Calculations on substitutional Si at the Ti site in an amorphous HfO2 stack between TiN(001) electrodes (site in the electrode's interface layer (interface 1), CN(N) = 5, CN(O) = 1, 8.6×10¹³ cm⁻²) with r2SCAN (remark: one site in one model; only its sign was checked against measurements) yield a shift in electron barrier height (positive if the EWF increases) of -0.08 eV.